Simulation summary

DFT-HSE06 predicts that the Vac<sub>Dy</sub> defect in B-type Dy<sub>2</sub>O<sub>3</sub> (site 4i at 0.19 0 0.14) (remark: 4f levels left out) has an E(-2/-1) - E<sub>VBM</sub> of 1.33 eV, an E<sub>CBM</sub> - E(-2/-1) of 4.23 eV, an E(-3/-2) - E<sub>VBM</sub> of 1.40 eV and an E<sub>CBM</sub> - E(-3/-2) of 4.15 eV.